We ran hybrid DFT (HSE06) on an interstitial Mn atom in Si-I (charge +1, spin 2, about C3v symmetry, nucleus: Mn with 10 Si at 2.40 to 2.78 Å, part of the defect and with the most spin) and found that its net spin on the atom (in its Voronoi cell) is 3.756 electrons, its net s spin on the atom (in its PAW sphere) is 0.024 electrons, its net p spin on the atom (in its PAW sphere) is 0.025 electrons and its net d spin on the atom (in its PAW sphere) is 3.614 electrons.

When W on Si's site in 4H-SiC (P63mc) (4H polytype, charge 0, spin 1, on the quasi-cubic site of Si, about C3v symmetry, nucleus: Si with 4 C at 1.87 to 1.91 Å, 3.03 Å from the atom with the most spin, mean of 3 alike) is calculated with hybrid DFT (HSE06), the net spin on the atom (in its Voronoi cell) is 0.022 electrons, the net s spin on the atom (in its PAW sphere) is 0.007 electrons, the net p spin on the atom (in its PAW sphere) is 0.007 electrons and the net d spin on the atom (in its PAW sphere) is 0.003 electrons.

We ran PBEsol on HSE06 geometries on interstitial N in α-quartz SiO2 (P3221) (charge -2, spin 1/2, about C1 symmetry, nucleus: Si with 4 O at 1.68 to 1.74 Å and 1 N at 1.76 Å, 1.76 Å from the atom with the most spin) (remark: this charge is never the stable one) and found that its net spin on the atom (in its Voronoi cell) is -0.001 electrons.

We ran DD-PBE0 on HSE06 geometries on an interstitial Co atom in monoclinic HfO₂ (P2₁/c) (charge 0, spin 1/2, about C1 symmetry, nucleus: Hf with 7 O at 2.06 to 2.28 Å and 1 Co at 2.71 Å, 2.71 Å from the atom with the most spin) and found that its net spin on the atom (in its Voronoi cell) is -0.085 electrons.

When a B dopant on a Si site neighboring a B dopant on a Si site in beta-Si₃N₄ (charge -1, spin 1/2, about Cs symmetry, nucleus: Si with 4 N at 1.73 to 1.81 Å, 1.81 Å from the atom with the most spin) is calculated with r²SCAN on HSE06 geometries, the net spin on the atom (in its Voronoi cell) is 0.003 electrons.